crystal; symmetry; system; method; remark; result
gas-phase reaction ZrMe2 → ZrMe + Me; -; -; PBE0-D3(BJ); a ground state's spin is unsure; "reactant Zr-C distance to the leaving group 2.177 Å; cumulative Wiberg-Mayer bond order of the leaving ligand to the remaining fragment 0.95; relaxed force constant (1/compliance constant) of the scissile bond 174 N/m; Σq_Bader over the atoms of the leaving ligand, reactant state -0.57 e; electronic dissociation energy to frozen fragments 340 kJ/mol"
a-In-Ga-O (cation ratio In:Ga = 3:1); -; "O atom (bonded to 3 Ga; 2.94 Å from the defect) at an O vacancy holding one H (charge +1; as H on metal; the missing O was bonded to 1 In and 2 Ga; nearest metals Ga at 2.1 Å, In at 2.3 Å, Ga at 2.7 Å, Ga at 3.3 Å and In at 3.5 Å)"; LAK on r2SCAN geometries; "such values missed their lab check; a learned potential made the glass"; ¹⁷O quadrupole coupling C_Q (eQV_zz/h) 4.08 MHz
the gas-phase reaction TaF4(OiPr) → TaHF4 + Me2CO; -; -; transition-state theory on PBE0-D3(BJ)//ωB97M-V; "not checked against measurements; the saddle lies below the separated products"; "log10 of the HPL rate constant k∞ in s⁻¹ at 200 °C -6.4; log10 of the HPL rate constant k∞ in s⁻¹ at 300 °C -3.1; log10 of the HPL rate constant k∞ in s⁻¹ at 400 °C -0.7"
C; Fd-3m; Ge on C's site next to a vacancy of C, net spin 2 μB at charge 0 and 1 μB at charge -1; HSE06; such values missed their lab check; "E(q = 0, R_eq of q = -1) − E(q = 0, R_eq of q = 0) 0.06 eV; Huang–Rhys factor for lattice relaxation after the charge-state change -1 → 0, evaluated in charge state 0 0.58; accepting-mode phonon energy ħΩ for charge state 0, along the 0/-1 configuration coordinate 103 meV; E(q = -1, R_eq of q = 0) − E(q = -1, R_eq of q = -1) 0.06 eV; Huang–Rhys factor for lattice relaxation after the charge-state change 0 → -1, evaluated in charge state -1 0.58; accepting-mode phonon energy ħΩ for charge state -1, along the 0/-1 configuration coordinate 104 meV"
a free-standing (001) film of 6 cation layers cut from tetragonal (P42/nmc) Hf0.5Zr0.5O2; -; indexed on a 3.6 × 3.6 × 5.2 Å cell, Hf and Zr in alternate planes, at +3% biaxial strain, bare, held to its symmetry; LDA on r2SCAN+rVV10 geometries; not checked against measurements; energy of the equally strained parent crystal relative to the unstrained bulk monoclinic (P21/c) phase 250.0 meV per cation
a-In-Zn-O (cation ratio In:Zn = 1:3); -; "Zn atom (neighbours O at 1.95, 1.97 and 2.07 Å; H at 1.71 Å; nearest metal Zn at 2.94 Å; 1.71 Å from the defect) at an O vacancy holding two H (charge 0; as two H on metals; the missing O was bonded to 3 In and 1 Zn; nearest metals In at 2.1 Å, Zn at 2.1 Å, In at 2.2 Å, In at 2.6 Å and Zn at 2.9 Å)"; LAK on r2SCAN geometries; "such values missed their lab check; a learned potential made the glass; the sign means little, as η is near 1"; "⁶⁷Zn quadrupolar coupling constant C_Q -21.0 MHz; asymmetry parameter of the nuclear quadrupole interaction 0.89"
In-Ga-Zn oxide (amorphous, 1:1:2 metal atomic ratio); -; Ga atom (bonded to 4 O at 1.81 to 1.89 Å) (the lower in coupling of 2 such), sample 2, generated by quenching, no defect introduced; r2SCAN; "such values missed their lab check; a learned potential made the glass"; "⁷¹Ga NMR quadrupolar coupling parameter C_Q -12.6 MHz; asymmetry parameter of the nuclear quadrupole interaction 0.84"
pristine CoSi2(111) terminated by a complete Si–Co–Si triple layer; -; "surface Co atom (bonded to 7 Si, and to 2 C of the adsorbate; 0.6 Å below the adsorbate-free surface's top heavy atom) beside intact adsorbed C2H2, coverage 0.91 × 10¹⁴ cm⁻²"; PBEsol ΔSCF on r2SCAN+rVV10 geometries; "its lab check passed, but had no case like this; its calibration, in a metal, may not carry over"; binding energy of the Co 2p3/2 photoemission line (zero at the Fermi level, calibrated using one measured line) 778.57 eV
O-deficient, N-doped tetragonal HfO2 (P42/nmc) with 9.38% N on anion sites and 4.69% compensating vacancies on O sites; -; Hf32O55N6 supercell, zero stress; r2SCAN+rVV10; -; density ρ 10.597 g/cm^3
H-transfer step from adsorbed Ru(OH) to the Ru(0001) surface, Ru(OH)* → RuO* + H*; -; -; optB88-vdW//rev-vdW-DF2; this method puts whole depositions too far uphill; reaction energy at infinite separation of the adsorbed species 0.14 eV
amorphous In-Ga-Zn oxide (In:Ga:Zn = 1:3:2); -; "O atom (bonded to 1 In, 1 Ga and 1 Zn; 3.02 Å from the defect) at interstitial H (charge -1; as H on metal; nearest metals In at 1.8 Å, Zn at 2.0 Å, In at 2.8 Å, Ga at 2.9 Å and Zn at 3.2 Å)"; LAK on r2SCAN geometries; "such values missed their lab check; a learned potential made the glass; usually not the lowest form at this charge"; ¹⁷O quadrupole coupling C_Q (eQV_zz/h) 4.93 MHz
the reaction Al(Me-amd)(C2H5)2* → Al(C2H5)2* + Me-amd* on Al/Rh-terminated RhAl(110); -; Me-amd: N,N'-dimethylacetamidinate; harmonic transition-state theory on rev-vdW-DF2; "this method missed its lab check on barriers; only an estimate, as no saddle converged"; "base-10 logarithm of the forward reaction rate constant in s⁻¹ at 200 °C 11.1; base-10 logarithm of the forward reaction rate constant in s⁻¹ at 300 °C 11.3; base-10 logarithm of the forward reaction rate constant in s⁻¹ at 400 °C 11.6; log10(k_rev/s⁻¹) at 300 °C, per site at unit coverages 11.2; log10 of the reactive sticking probability at 300 °C 0.0"
HCl adsorbed on Mo(110) with an Cl precoverage of 8.0 nm⁻²; -; supercell area of 1.12 nm²; RPBE//rev-vdW-DF2; the same calculation in rev-vdW-DF2 missed its lab check on clean surfaces; adsorption energy (negative values indicate binding) 0.07 eV
In-Ga-Zn oxide (amorphous, 2:2:1 metal atomic ratio); -; "In atom (bonded to 5 O; 3.88 Å from the defect) at interstitial H (charge +1; as a hydroxyl; nearest metals In at 2.6 Å, In at 2.8 Å, In at 2.9 Å, In at 3.0 Å and Ga at 3.1 Å)"; r2SCAN; "not checked against measurements; a learned potential made the glass; without the cell's charged background, about 0.2 eV higher per unit of positive charge; with the core hole its sign may differ"; "initial-state In 1s core-level binding energy shift relative to the In average in the defect-free film 0.17 eV; initial-state In 1s core-level binding energy shift relative to the same atom in the defect-free structure 0.06 eV"
alpha-Ga2O3; R-3c; interstitial P; DD-RSH-CAM; "a lower state may be missing; a further charge may be stable; this method missed its lab check"; "most positive thermodynamically stable charge state 5 e; lowest stable charge state -1 e"
Ca and Ti co-doped wurtzite AlN (4.17% and 4.17% of cation sites, respectively); -; stress-free, Al44Ca2Ti2N48 SQS supercell, one configuration, monodomain; LDA; not checked against measurements; "e33 1.77 C/m²; e31 -0.65 C/m²; e15 -0.35 C/m²; piezoelectric modulus e31,f of a laterally clamped film -1.31 C/m²"